First-principles data

With r2SCAN+rVV10, we obtain for tricarbonyl(trimethylenemethane)ruthenium adsorbed on a full inhibitor layer of butylphosphonic acid (bound by BuPO3H2 + OH* → PC4H10O3* + H2O; 3.4 per nm²), less one molecule per cell, on amorphous SiO2 with 4.1 OH per 100 Å² of surface (simulation cell cross-section 1.45 nm²) (remark: not checked against measurements; one patch of a glass that a learned potential made; the slab has a lower form) a molecular ΔE_ads (negative for binding) of -0.70 eV.